DFT results

Within r2SCAN, NiAl [Pm-3m] (in tension along [210], other stresses relaxed) is found to have an elastic modulus E in the small-strain limit of 169 GPa.
Within r2SCAN, ZrN [Fm-3m] (in compression along [100], other stresses relaxed) is found to have an elastic modulus E in the small-strain limit of 496 GPa.
cadmium selenide (CdSe) [F-43m, No. 216] (under uniaxial tension along [100], all other stress components relaxed) was studied in r2SCAN, where its elastic modulus E in the small-strain limit equals 24.4 GPa.
RhAl [Pm-3m] (in tension along [110], other stresses relaxed) was studied in r2SCAN, where its elastic modulus E in the small-strain limit equals 305 GPa.
Within r2SCAN, silicon carbide (SiC) [P63mc, No. 186] (6H, tensile loading ∥ [2-1-10], uniaxial stress state) is found to have an elastic modulus E in the small-strain limit of 499 GPa.
vanadium disilicide (VSi2) [P6222, No. 180] (C40-type structure, tensile axis [2-1-10], uniaxial stress state) was studied in r2SCAN, where its elastic modulus E in the small-strain limit equals 380 GPa.
Within r2SCAN, platinum dialuminide (PtAl2) [Fm-3m, No. 225] (CaF2-type, under uniaxial tensile stress along [210]) is found to have an elastic modulus E in the small-strain limit of 114 GPa.